Calculated properties

* MnFeO3 (R-3, rhombohedral): r2SCAN+U E_f -1.79 eV/atom